Simulation summary

Crystal	Case	Method	Remark	Log10 of the net rate per site in s⁻¹, ignoring competing reactions (150 °C)	Log10 of the net rate per site in s⁻¹, ignoring competing reactions (250 °C)	Log10 of the net rate per site in s⁻¹, ignoring competing reactions (350 °C)
amorphous SiO2 with 4.1 OH per 100 Å² of surface	reaction O-H* + Mo(cht)(CO)3 → O-Mo(CO)3(cht·H)* (Mo(cht)(CO)3 = tricarbonyl(cycloheptatriene)molybdenum) at a full inhibitor layer of butylphosphonic acid (bound by BuPO3H2 + OH* → PC4H10O3* + H2O; 3.4 per nm²), surface cell area 1.45 nm², p = 10 Pa	transition-state theory on HSE06-D3(BJ)//r2SCAN+rVV10	not checked against measurements; an unconfirmed saddle; one patch of a glass that a learned potential made; the product can fall back, so it assumes a further step that takes 1 s; the slab has a lower form; with estimated vibrations	-31.4	-28.1	-25.9